Computed values

tetragonal MgTl2SiTe4 (space group I-42m) / AM05 / enthalpy of formation: -0.36 eV/atom
rhombohedral Ta2MoWC3 (space group R3m) / r²SCAN / enthalpy of formation: -0.27 eV/atom
cubic ZnPtAs (space group F-43m) / PET-OMat-S (machine-learned potential) / enthalpy of formation: -0.34 eV/atom
chalcopyrite AgInSe2 (space group I-42d) / r²SCAN+D4 (remark: doubtful: it includes the strain energy of another functional's geometry) / enthalpy of formation: -0.52 eV/atom [lab value: formation enthalpy -241.8 kJ/mol]